Simulation summary

Formula & Space group & Case & Method & Remark & Result \\
\hline
Mg3Y3PdCuAl & P3 & neutral Al_{Y}, 27-atom host supercell & GGA-PBEsol & - & density of electronic states g(E) within roughly 0.4 eV on either side of the Fermi level 0.674 states/eV per atom \\
Ti2TaSi6 & C222 & neutral V_{Si} (10-fold site), 36-atom host supercell & GGA-PBEsol & - & density of electronic states g(E) within roughly 0.4 eV on either side of the Fermi level 0.406 states/eV per atom \\
Ti2CuAl & P3m1 & neutral V_{Al} (next to 6 Al, 3 Cu and 3 Ti), 32-atom host supercell & GGA-PBEsol & - & density of electronic states g(E) within roughly 0.4 eV on either side of the Fermi level 0.996 states/eV per atom \\
TiCo2Pt & P4/mmm & - & SOGGA & - & density of electronic states g(E) within roughly 0.4 eV on either side of the Fermi level 1.053 states/eV per atom \\
Ta3NbV2C6 & P3m1 & neutral Vac_{C} (site 6 of 6), 48-atom host supercell & GGA-PBEsol & - & density of electronic states g(E) within roughly 0.4 eV on either side of the Fermi level 0.389 states/eV per atom \\
Ge3SiC & Cm & P substituting for C (next to 3 Ge and 1 Si), 1 in 6 & HSE & - & density of electronic states g(E) within roughly 0.4 eV on either side of the Fermi level 0.093 states/eV per atom \\
VWC2 & Imm2 & - & r²SCAN & - & density of electronic states g(E) within roughly 0.4 eV on either side of the Fermi level 0.644 states/eV per atom \\
MgIrZn & C2/m & neutral Mg_{Zn}, 36-atom host supercell & HSE & - & density of electronic states g(E) within roughly 0.4 eV on either side of the Fermi level 0.399 states/eV per atom \\
AgCu2TiS4 & I-42m & Se_{S}, substituted fraction x = 1/16 & DFT-LDA & - & density of electronic states g(E) within roughly 0.4 eV on either side of the Fermi level 0.625 states/eV per atom \\
Sc8Bi3SbS4 & Fmm2 & - & vdW-DF3-opt2 & - & density of electronic states g(E) within roughly 0.4 eV on either side of the Fermi level 0.541 states/eV per atom; energy of mixing ΔE_mix (reference states: Sc2SbS and Sc2BiS, both in space group Pmmn) 1.915 meV/atom \\
Mg5Rh6Sn & Cmmm & - & vdW-DF-cx & - & density of electronic states g(E) within roughly 0.4 eV on either side of the Fermi level 0.513 states/eV per atom \\
cubic Laves phase TiCr2 & - & Si_{Ti}, substituted fraction x = 1/8 & GGA-PBEsol & - & density of electronic states g(E) within roughly 0.4 eV on either side of the Fermi level 0.686 states/eV per atom \\
Ti2CuSn & P4/mmm & - & SOGGA11 & - & density of electronic states g(E) within roughly 0.4 eV on either side of the Fermi level 1.039 states/eV per atom \\
WAl4 & P1 & - & r²SCAN & - & density of electronic states g(E) within roughly 0.4 eV on either side of the Fermi level 0.305 states/eV per atom \\
MgCrFe2B4 & Pmmm & N substituting for B (3-fold site), 1 in 16 & r²SCAN & doubtful: the cells may be in different spin or electronic states, so their differences needn't come from the stated change & density of electronic states g(E) within roughly 0.4 eV on either side of the Fermi level 0.418 states/eV per atom; spin polarisation of the electronic states near the Fermi level -6.75 %; total spin magnetic moment of the cell 20.97 Bohr magnetons \\
BaPt3As & C2/c & Pd_{Pt} (9-fold site), substituted fraction x = 1/18 & HSE & - & density of electronic states g(E) within roughly 0.4 eV on either side of the Fermi level 0.318 states/eV per atom \\
Ti2Pt3S5Se5 & P3m1 & neutral V_{S} (site 2 of 5), 45-atom host supercell & r²SCAN+D3(BJ) & - & density of electronic states g(E) within roughly 0.4 eV on either side of the Fermi level 0.294 states/eV per atom \\
B11 TiAu & - & Li_{Ti}, substituted fraction x = 1/16 & r²SCAN+SOC & - & density of electronic states g(E) within roughly 0.4 eV on either side of the Fermi level 0.659 states/eV per atom \\
Nb5Si3 & Fmmm & - & rMS-RPBEl & - & density of electronic states g(E) within roughly 0.4 eV on either side of the Fermi level 0.412 states/eV per atom \\
Ta2Mo3S5Se5 & P1 & Cr_{Mo} (next to 4 S and 2 Se), substituted fraction x = 1/6 & HSE & - & density of electronic states g(E) within roughly 0.4 eV on either side of the Fermi level 0.250 states/eV per atom \\
YSi3 & I4/mmm & Mo_{Y} (site 2 of 2), with 6.25% molybdenum & MS-B86bl & - & density of electronic states g(E) within roughly 0.4 eV on either side of the Fermi level 0.345 states/eV per atom \\
La2Zn2Al3 & P2_1/m & - & HSE & - & density of electronic states g(E) within roughly 0.4 eV on either side of the Fermi level 0.395 states/eV per atom \\
AgAu5In4Sb4 & P-1 & - & GGA-PBEsol & - & density of electronic states g(E) within roughly 0.4 eV on either side of the Fermi level 0.380 states/eV per atom \\
Zr6MnIn2 & P-62m & neutral V_{In}, 27-atom host supercell & DFT-LDA & - & density of electronic states g(E) within roughly 0.4 eV on either side of the Fermi level 1.216 states/eV per atom \\
YNi2B2C & I4/mmm & neutral V_{Y}, 30-atom host supercell & DFT-LDA & - & density of electronic states g(E) within roughly 0.4 eV on either side of the Fermi level 0.340 states/eV per atom \\
PdAuIn4 & P4/mmm & neutral B_{i}, 24-atom host supercell & DFT-LDA & - & density of electronic states g(E) within roughly 0.4 eV on either side of the Fermi level 0.331 states/eV per atom \\
cubic FeV2O4 & - & - & BEEF-vdW & - & density of electronic states g(E) within roughly 0.4 eV on either side of the Fermi level 0.746 states/eV per atom; maximum local spin moment 3.382 Bohr magnetons \\
Y3Co7Ni2 & C2/m & neutral V_{Co} (6-fold site), 36-atom host supercell & r²SCAN & - & density of electronic states g(E) within roughly 0.4 eV on either side of the Fermi level 0.903 states/eV per atom; spin polarisation of the electronic states near the Fermi level -56.38 %; total spin magnetic moment of the cell 27.37 Bohr magnetons; maximum local spin moment 1.710 Bohr magnetons \\
ScZr9In2 & P4/mmm & neutral Zr_{In}, 24-atom host supercell & MS0 & - & density of electronic states g(E) within roughly 0.4 eV on either side of the Fermi level 1.197 states/eV per atom \\
BaZnGe3 & I4mm & Au substituting for Zn, 1 in 5 & PBEsol+D3(BJ) & - & density of electronic states g(E) within roughly 0.4 eV on either side of the Fermi level 0.325 states/eV per atom \\
Ba6RhSb2 & P31m & - & r²SCAN & - & density of electronic states g(E) within roughly 0.4 eV on either side of the Fermi level 0.786 states/eV per atom \\
Zr3Ir & C2 & Co substituting for Ir, 1 in 8 & DFT-LDA & - & density of electronic states g(E) within roughly 0.4 eV on either side of the Fermi level 1.180 states/eV per atom \\